- monoclinic ZrO2 (P21/c), C on O's site next to Ca on Zr's site, charge -1, spin 1/2, on the O site with 3 Zr at a mean 2.09 Å, about C1 symmetry, nucleus: O with 4 Zr at 2.12 to 2.27 Å, 2.7 Å from the atom with the most spin: r²SCAN on HSE06 geometries (remark: in a test radical the isotropic part was over 25% off the all-electron value) ¹⁷O isotropic hyperfine coupling constant -7.30 MHz, ¹⁷O dipolar hyperfine coupling T (A∥ = a_iso + 2T) -2.20 MHz
- bare (010) surface of NiSi (space group Pnma, b < a and b < c), O atom (bonded to C; O-C 1.14 Å; one of 3 alike) of intact adsorbed dicobalt hexacarbonyl tert-butylacetylene, coverage 0.44 per nm²: r²SCAN on r²SCAN+rVV10 geometries (remark: the thin slab distorts; the surface is metastable, as it has a lower form; partly dissociated, with a bond stretched by over 18%; a bond of the surface opens) ground-state Bader charge of O -1.14 e, initial-state ΔBE(O 1s) range across like atoms (max − min) 0.11 eV